Computed values

Formula; Space group; System; Theory; Remark; Result; experiment
SrIn2I4; No. 12; -; HSE; -; "calculated widest gap near the Fermi level 2.821 eV; calculated gap between filled and empty levels 2.821 eV"; -
ordered ZnS0.5Se0.5; No. 6; neutral S-on-Se antisite defect (S_Se) (site 3 of 3), supercell size: 24 atoms; HSE; -; "calculated widest gap near the Fermi level 2.785 eV; calculated gap between filled and empty levels 2.785 eV"; -
high-pressure δ-vanadium(V) oxide; -; C-on-O substitution (C_O) (site 1 of 3), 5% C doping; GGA-PBEsol; doubtful; calculated widest gap near the Fermi level 0.413 eV; undoped V2O5 (Pmmn): band gap 2.1 eV
Sr3VN3; No. 63; neutral Sr monovacancy (v_Sr) (site 2 of 2), supercell size: 28 atoms; evGW0@r2SCAN; doubtful; "calculated widest gap near the Fermi level 1.028 eV; calculated gap between filled and empty levels 1.028 eV"; -